A nanosheet of trigonal MnSeF (P3m1, No. 156) (number of layers: 4) was studied in r²SCAN+rVV10, where its mean nearest-neighbour (NN) spacing equals 2.276 Å, its thickness between the outermost atoms equals 18.50 Å and its mean interlayer spacing ⟨d⟩ equals 5.323 Å. monoclinic Cu-In compound CuIn3(010) surface (P21/m, No. 11) (3.9 Å slab) was studied in r2SCAN, where its mean nearest-neighbour (NN) spacing equals 2.861 Å, its height difference between the highest and lowest nuclei in the film equals 3.310 Å and its minimum atomic pair distance r_min equals 2.856 Å. Within HSE06, the (111) surface of Rb2ReCl6 (Fm-3m) (11.5 Å film) (remark: not the ground state) is found to have a mean nearest-neighbour (NN) spacing of 2.616 Å, a height difference between the highest and lowest nuclei in the film of 8.618 Å and a minimum atomic pair distance r_min of 2.353 Å. The (010) face of orthorhombic Na4TlI5 (sodium thallium iodide) (Immm, No. 71) (6.6 Å slab) was studied in HSE06, where its mean nearest-neighbour (NN) spacing equals 3.174 Å, its height difference between the highest and lowest nuclei in the film equals 4.312 Å and its minimum atomic pair distance r_min equals 3.117 Å. Within r2SCAN, the (100) face of tetragonal YNiP2 (yttrium nickel phosphide) (I-4m2, No. 119) (7.5 Å slab) is found to have a mean nearest-neighbour (NN) spacing of 2.337 Å, a height difference between the highest and lowest nuclei in the film of 5.886 Å and a minimum atomic pair distance r_min of 2.164 Å. The (010) face of monoclinic RaS2 (radium sulfide) (C2/c, No. 15) (4.8 Å slab) was studied in PBEsol, where its mean nearest-neighbour (NN) spacing equals 2.436 Å, its height difference between the highest and lowest nuclei in the film equals 2.803 Å and its minimum atomic pair distance r_min equals 2.099 Å. Within r2SCAN, cubic Ta-W-Mo compound TaW2Mo(110) surface (Fm-3m, No. 225) (6.7 Å slab) is found to have a mean nearest-neighbour (NN) spacing of 2.706 Å, a height difference between the highest and lowest nuclei in the film of 4.560 Å and a minimum atomic pair distance r_min of 2.689 Å. monoclinic Mo-Ir-Cu-Al compound MoIr4Cu3Al4(100) surface (C2, No. 5) (4.1 Å slab) was studied in r2SCAN, where its mean nearest-neighbour (NN) spacing equals 2.497 Å, its height difference between the highest and lowest nuclei in the film equals 2.791 Å and its minimum atomic pair distance r_min equals 2.461 Å.